Simulation summary

compound, symmetry, case, functional, remark, result
non-crystalline La2O3, -, "reaction La-O + H2 → La-H + H-O of one molecule with one La-O bond, at one 2.41 Å bond picked as typical, with the attacked La bonded to 7 O, and the leaving O to 3 La at angles of 104° and 122° to the bond, with the molecule beside it, before it reacts", r2SCAN+rVV10, a learned potential made the glass; other bonds change too, La(attacked)–O(leaving) distance 2.41 Å; r(La_attacked–H_mol) for the molecule's attacking atom 2.60 Å; H–H separation between the attacking and transferring atoms of the molecule 0.77 Å; interatomic distance between the departing O and the migrating H 2.63 Å
"lone scandium atom on a free-standing one-layer 1T-PtS2 membrane with two S vacancies, one in each face and as near each other as possible", -, -, RPBE on r2SCAN+rVV10 geometries, not checked against measurements; the empty opening is metastable; a trap on the path costs more to leave; leaving the opening costs more, "Eb for penetration through the sheet, from the landing site 0.54 eV"
SiO2/Si3N4, -, Si atom (bonded to 3 O at 1.60 to 1.62 Å and 1 N at 1.69 Å; 4.2 Å from the defect's centre; 0.4 Å into the amorphous SiO2 from the interface) at interstitial O (charge 0; 0.5 Å into the amorphous Si3N4 from the interface) in a stack, PBEsol ΔSCF on HSE06 geometries, atoms' shifts narrowly missed their lab check; one small model of the interface; the frozen core made Si's shifts 12% too large in test molecules, "ΔEB(Si 2p) relative to the same atom in the defect-free system -0.02 eV; ΔEB^initial(Si 2p) vs. the same atom without the defect -0.02 eV; ΔEB^final(Si 2p), screening term only, vs. the same atom without the defect 0.00 eV"
gas-phase ligand exchange Hf(N(CH3)2)4 + Al(CH3)2Cl → Hf(N(CH3)2)3Cl + Al(N(CH3)2)(CH3)2, -, -, ωB97X-D3(BJ), -, length of the reacting Hf–N bond in the first reactant 2.05 Å; BO_Mayer(Hf–N) of the reacting bond in reactant 1 1.04; Hf Hirshfeld charge (first reactant) 0.70 e; r(Al-Cl) for the reacting bond of reactant 2 2.11 Å; Mayer bond order of the second reactant's reacting aluminum–chlorine bond 1.14; Hirshfeld charge on Al in the second reactant 0.58 e
α-quartz SiO2, P3221, "Mg on Si's site next to interstitial K, charge 0, spin 1/2, about C1 symmetry, nucleus: O with 2 Si at 1.62 Å, 2.54 Å from the atom with the most spin", DD-PBE0 on HSE06 geometries, "HSE06, which gave the structure, may spread the hole too far", ¹⁷O Fermi contact term -8.90 MHz; ¹⁷O dipolar hyperfine coupling T (A∥ = a_iso + 2T) -6.69 MHz; ¹⁷O nuclear quadrupole coupling e²Qq/h -5.23 MHz; Voronoi atomic spin population ρ 0.033 electrons
clean GaAs(110), -, "F atom (in F5W; bonded to W; F-W 1.89 Å; one of 4 alike) of the adsorbed product of the step WF6 → WF5* + F*, coverage 0.74 per nm²", r2SCAN+rVV10, the product may have lower forms, height above the topmost non-hydrogen atom of the adsorbate-free surface 1.0 Å
H-terminated Si(001)-(2×1), -, "reaction CH3(g) + H* → CH4(g) (abstraction by a radical) at a surface Si atom, 2.36 nm² cell", r2SCAN+rVV10, not checked against measurements, "ΔE_ads of the pre-reaction complex (negative when bound) -0.12 eV; final-state energy with the by-product desorbed, referenced to the isolated reactants -1.17 eV; ΔE_rxn from separated reactants to products still adsorbed on the surface -1.30 eV; desorption energy of the gas-phase product 0.13 eV"
monoclinic ZrO2, P21/c, "Pb on Zr's site, charge +1, spin 1/2, about C1 symmetry, nucleus: O with 1 Pb at 2.09 Å and 2 Zr at 2.09 to 2.14 Å, 2.73 Å from the atom with the most spin", DD-PBE0 on HSE06 geometries, -, ¹⁷O Fermi contact term -2.72 MHz; ¹⁷O dipolar hyperfine coupling T (A∥ = a_iso + 2T) -4.70 MHz; ¹⁷O nuclear quadrupole coupling e²Qq/h -5.17 MHz; Voronoi atomic spin population ρ 0.025 electrons
zinc-blende Al0.67Sc0.33N co-doped with 8.33% Zn on the cation sublattice and 8.33% O on the anion sublattice, -, "stress-free, one quasi-random Al28Sc16Zn4N44O4 cell", r2SCAN meta-GGA, not checked against measurements, relative energy (wurtzite phase = 0) 103.6 meV per formula unit
Ti3AlC(001)/m-HfO2(001)/Ti3AlC(001) stack, -, Hf atom (bonded to 1 N at 2.06 Å and 5 O at 2.09 to 2.41 Å; bonded to the added N; 2.9 Å into the monoclinic HfO2(001) from the electrode's outer plane) at N on O's site (1.7 Å into the monoclinic HfO2(001) from the electrode's outer plane) in a stack, r2SCAN ΔSCF, "atoms' shifts narrowly missed their lab check; one small model of the interface; atoms move off their sites; the stack's own moments are left out; without the defect, a final state screened by an electron from the metal, up to 1 eV under the poorly screened one; a final state screened by an electron from the metal, up to 1 eV under the poorly screened one; the frozen core made Hf's shifts 21% too large in test molecules", ΔEB(Hf 4f) relative to the same atom in the defect-free system -0.59 eV
a-In–Ga–Zn–O with cation ratio In:Ga:Zn = 1:1:2, -, "O atom (bonded to 1 In, 1 Ga and 2 Zn; 2.76 Å from the defect) at interstitial H (charge -1; as H on metal; nearest metals Zn at 1.6 Å, In at 1.9 Å, Ga at 2.5 Å, Ga at 3.0 Å and Ga at 3.4 Å)", HSE06 on r2SCAN geometries, such values missed their lab check; a learned potential made the glass; usually not the lowest form at this charge; includes a lasting rearrangement of the glass, C_Q(¹⁷O) -2.43 MHz
beta-Si3N4, P63/m, "complex formed by a substitutional C impurity at the Si site and a substitutional Ti impurity at the Si site (C_Si–Ti_Si), net spin 1 μB at charge -1 and 0 μB at charge -2, in a metastable form at charge -2", HISS, it has rearranged away from the named sites; a lower electronic state was found; such values missed their lab check, "vertical absorption energy for exciting an electron from the defect at charge -2 to the conduction band 3.74 eV; vertical optical emission energy, defect to valence band, charge -2 before capture 2.88 eV"
ZrSiO4, I41/amd, interstitial As, HSE06 hybrid DFT, a lower state may be missing; an unsure finite-size correction; the host's gap may be too narrow; the guest may have taken a host atom's site; this method missed its lab check, (5+/3+) defect level above the top of the valence band 1.88 eV; (5+/3+) defect level below the bottom of the conduction band 4.58 eV
4H-SiC, -, "complex formed by a C-on-Si antisite defect and a substitutional Mg impurity at the Si site (C_Si–Mg_Si), 4H polytype, charge -1, spin 1/2, on the quasi-cubic site of Si and the quasi-cubic site of Si, about C1 symmetry, nucleus: Mg with 4 C at 2.07 to 2.26 Å, part of the defect, 2.26 Å from the atom with the most spin", HSE06 hybrid DFT, -, e²qQ/h for ²⁵Mg 18.1 MHz; EFG asymmetry parameter η 0.15; Voronoi atomic spin population ρ 0.057 electrons; l = 0 projected spin population in the atom's PAW sphere -0.001 electrons; spin-up minus spin-down p occupation in the atom's PAW sphere 0.015 electrons; d-projected spin magnetization within the atom's PAW sphere 0.006 electrons
gaseous Mo(SiCl3)Br3, -, -, ωB97X-D3(BJ), -, permanent electric dipole moment (μ) 2.17 D
hexagonal Ti5Si3, P63/mcm, "substitutional Rh impurity at the Si site (Rh_Si), rich limits set by the pure elements or spontaneous vacancies, ignoring other compounds", r2SCAN meta-GGA, not checked against measurements, "solution energy of Rh under Ti-rich conditions, relative to bulk Rh -0.96 eV; solution energy of Rh under Si-rich conditions, relative to bulk Rh 1.22 eV"
a-In–Ga–Zn–O with cation ratio In:Ga:Zn = 4:1:1, -, "Ga atom (bonded to 4 O; 2.56 Å from the defect) at an O vacancy (charge 0; the missing O was bonded to 2 In and 1 Ga; nearest metals In at 1.3 Å, In at 1.9 Å, Ga at 2.6 Å, Zn at 3.1 Å and In at 3.9 Å)", LAK on r2SCAN geometries, such values missed their lab check; a learned potential made the glass, nuclear quadrupole coupling constant C_Q of ⁷¹Ga 28.4 MHz
"Si0.5Ge0.5(100)-(2×1), with one Cl on each dimer atom", -, "surface Si atom (bonded to 2 Si and Ge, and to O of the adsorbate; 3.4 Å below the adsorbate-free surface's top heavy atom) beside reacted O2 (split into 2 × O (on Si)), coverage 0.82 per nm²", HSE06 ΔSCF on r2SCAN+rVV10 geometries, one random arrangement of the alloy; other products may be lower, "EB(Si 2p3/2) (adsorbate-free surface E_vac = 0, calibrated to one experimental line) 106.12 eV; Si 2p3/2 BE shift from the substrate signal 0.69 eV"
α-Al2O3(0001) hydroxylated to 15.3 bridging OH per nm², -, "one impact of a neutral 25 eV Ar atom, incident along the normal, on a line that passes 1.44 Å from H 0.8 Å above the top and 0.95 Å from O at the top, slab at 0 K, depths below the host's highest atom, negative above it", r2SCAN molecular dynamics, "the total energy wasn't well conserved; one trajectory, not a mean", slab KE at t = 1.2 fs 0.00 eV; slab KE at t = 7.1 fs 0.00 eV; slab KE at t = 13 fs 0.03 eV; slab KE at t = 19 fs 0.72 eV; slab KE at t = 22.8 fs 2.58 eV; slab KE at t = 26.9 fs 5.29 eV
gaseous butyrolactone, -, name: γ-butyrolactone, binary-encounter-Bethe (BEB) theory on G0W0 levels//ωB97X-D3(BJ), not checked against measurements, "k_ion (Maxwellian electrons, kBT = 2 eV) 1.4e-16 m³/s; k_ion (Maxwellian electrons, kBT = 3 eV) 1.4e-15 m³/s; k_ion (Maxwellian electrons, kBT = 5 eV) 1.2e-14 m³/s; k_ion (Maxwellian electrons, kBT = 10 eV) 7.1e-14 m³/s"
α-quartz germanium dioxide, -, "gadolinium on the germanium site, with the pure elements as reservoirs", r2SCAN with HSE06 band edges, not converged with the cell's size; the guest's 4f shell is frozen; not checked against measurements, defect formation energy E^f for a mid-gap Fermi level -1.93 eV; stable charge state q at midgap EF -1 e
atomic I adsorbed on Si-terminated IrSi(011) (axes b < a < c) precovered with 8.9 Cl per nm², -, 1.57 nm² cell, rev-vdW-DF2, this method missed its lab check on clean surfaces, adsorption energy (negative values indicate binding) -2.07 eV; change in adsorption energy relative to the clean surface (positive = weaker binding) 0.49 eV
cubic BN, F-43m, "recoil event initiated on the nitrogen sublattice, bonded to 4 B, 184-atom cell at 0 K, kicked along [-0.08 -1 -0.75], 33° from pointing at a bonded neighbour, on a line that passes 0.4 Å from the N atom 2.5 Å ahead, one trajectory after a recoil of 32.6 eV", r2SCAN molecular dynamics, -, "t(E_pot,max) 27.3 fs; PKA displacement magnitude Δr at maximum E_pot 2.48 Å; d_min(B–B) reached in the cell 1.85 Å; d_min(B–N) reached in the cell 1.08 Å; d_min(N–N) reached in the cell 1.19 Å"
cubic ZrN, Fm-3m, "Sb diffusion by exchange with a vacancy, on Zr's site, paired with a vacancy of Zr", r2SCAN meta-GGA, this method missed its lab check, activation energy for diffusion with a frozen-in vacancy concentration 3.43 eV